Simulation summary

[PBE0-D3(BJ)//ωB97X-D3(BJ)] gas-phase ion-pair process e⁻ + SnF2(OH)2 → SnF2(OH)⁺ + OH⁻ + e⁻ (remark: not checked against measurements): thermochemical threshold at 0 K = 11.35 eV
[r2SCAN] low-density non-crystalline InGaZnO4 (mass density 5.24 g/cm³), O atom (neighbours Zn at 1.95 Å (which has 4 O), Zn at 1.97 Å (4 O), In at 2.12 Å (6 O), In at 2.37 Å (6 O); 2.49 Å from the defect) at interstitial H (charge 0; as H on metal; nearest metals Zn at 1.8 Å, In at 2.4 Å, Zn at 2.6 Å, In at 2.7 Å and Zn at 2.8 Å) (remark: a learned potential made the glass; the structure isn't a minimum in HSE06; this form is never the stable one in HSE06): s-orbital spin population in the atom's PAW sphere = 0.004 electrons, α minus β p-electron population in the atom's PAW sphere = 0.091 electrons
[RPBE//rev-vdW-DF2] MoO2 adsorbed on the Mo (321) facet (remark: the same calculation in rev-vdW-DF2 missed its lab check): energy of adsorption (negative = exothermic) = -6.19 eV, formation energy relative to Mo(s), H2O(g) and H2(g) = -2.60 eV
[rev-vdW-DF2] a 6-atom Cu cluster on Si(100)-(2×1), with one OH and one H on each dimer, and every OH on the same side of the row, lowest form found, unreacted with the surface (remark: the same calculation in r2SCAN+rVV10 missed its lab check; an atom lies within the surface; includes the cost of raising sunken adatoms to the surface; rests on an intact structure that is metastable against reacting with the surface): binding energy per atom relative to isolated adatoms (positive = bound) = 0.67 eV, single-atom removal energy, referenced to an isolated adatom on the surface = 0.87 eV